DFT results

| Crystal | System | Functional | Remark | net growth per cycle (GPC) of Mo at 300 °C [atoms/nm²] |
|---|---|---|---|---|
| thermal ALD of Mo on Mo(321) using MoO$_{2}$I$_{2}$ and O$_{2}$ | doses: 10 Pa for 2 s then 100 Pa for 10 s, with 5 s purges | a mean-field microkinetic model on rev-vdW-DF2 (worse than guessing on published processes) | this model missed its lab check; every site acts as a step edge in the model; saturation is unsure, as dense layers rebuild the surface; no growth of Mo, with solid MoO2 favoured; that may be false, as this functional puts deposition too far uphill; the precursor alone deposits more if its residues can form a compound | 0.00 |